{"compound": "Sb3AsP12", "space_group": "R3m", "method": "r2SCAN+D3(BJ)", "remark": "doubtful: it includes the strain energy of another functional's geometry", "energy of mixing from AsP3 and SbP3 in the R3m structure [meV/atom]": 3.898}